Simulation summary

Compound	Theory	Remark	Result
Mg<sub>0.3125</sub>Cd<sub>0.0625</sub>Zn<sub>0.625</sub>O/Mg<sub>0.375</sub>Cd<sub>0.0625</sub>Zn<sub>0.5625</sub>O heterojunction, strained to Mg<sub>0.1875</sub>Cd<sub>0.0625</sub>Zn<sub>0.75</sub>O (10−10)	HSE06 with spin–orbit coupling	this method failed a lab check: barrier for holes	valence band step from Mg<sub>0.375</sub>Cd<sub>0.0625</sub>Zn<sub>0.5625</sub>O to Mg<sub>0.3125</sub>Cd<sub>0.0625</sub>Zn<sub>0.625</sub>O 0.175 eV
Ga<sub>0.0625</sub>Al<sub>0.9375</sub>N/Ga<sub>0.375</sub>Al<sub>0.625</sub>N heterojunction, strained to AlN (0001)	HSE06 with spin–orbit coupling	this method failed a lab check: barrier for holes	valence band step from Ga0.375Al0.625N to Ga0.0625Al0.9375N -0.280 eV
β-Ga1.75Al0.25O3/β-AlGa0.5In0.5O3 heterojunction, strained to β-Ga1.75Al0.25O3 (010)	a dielectric-dependent hybrid with spin–orbit coupling	this method failed a lab check: barrier for holes	valence band step from β-AlGa0.5In0.5O3 to β-Ga1.75Al0.25O3 0.0824 eV
K0.5Na0.5NbO3/SrSnO3 on NdScO3(001)	a dielectric-dependent hybrid with spin–orbit coupling	-	valence band step from SrSnO<sub>3</sub> to K<sub>0.5</sub>Na<sub>0.5</sub>NbO<sub>3</sub> 0.726 eV; calculated energy gap of K<sub>0.5</sub>Na<sub>0.5</sub>NbO<sub>3</sub> 2.92 eV; calculated energy gap of SrSnO<sub>3</sub> 4.41 eV
LaScO<sub>3</sub>/LaYO<sub>3</sub> heterojunction, strained to Ba<sub>0.5</sub>Pb<sub>0.5</sub>Zr<sub>0.25</sub>Sn<sub>0.75</sub>O<sub>3</sub> (001)	a dielectric-dependent hybrid with spin–orbit coupling	-	valence band step from LaYO<sub>3</sub> to LaScO<sub>3</sub> 0.112 eV; calculated energy gap of LaScO<sub>3</sub> 6.07 eV; calculated energy gap of LaYO<sub>3</sub> 6.83 eV
PbHfO<sub>3</sub>/KTaO<sub>3</sub> heterojunction, strained to Sr<sub>0.5</sub>Ca<sub>0.5</sub>ZrO<sub>3</sub> (001)	a dielectric-dependent hybrid with spin–orbit coupling	-	valence band step from KTaO<sub>3</sub> to PbHfO<sub>3</sub> 0.773 eV; calculated energy gap of PbHfO<sub>3</sub> 3.50 eV; calculated energy gap of KTaO<sub>3</sub> 3.63 eV
BaTiO<sub>3</sub>/PbSnO<sub>3</sub> heterojunction, strained to BaTiO<sub>3</sub> (001)	a dielectric-dependent hybrid with spin–orbit coupling	-	valence band step from PbSnO<sub>3</sub> to BaTiO<sub>3</sub> -0.212 eV; calculated energy gap of BaTiO<sub>3</sub> 3.19 eV; calculated energy gap of PbSnO<sub>3</sub> 3.18 eV
KTa0.75Sb0.25O3/KNbO3 on CaZrO3(001)	a dielectric-dependent hybrid with spin–orbit coupling	-	valence band step from KNbO<sub>3</sub> to KTa<sub>0.75</sub>Sb<sub>0.25</sub>O<sub>3</sub> -0.342 eV; calculated energy gap of KTa<sub>0.75</sub>Sb<sub>0.25</sub>O<sub>3</sub> 4.07 eV; calculated energy gap of KNbO<sub>3</sub> 2.87 eV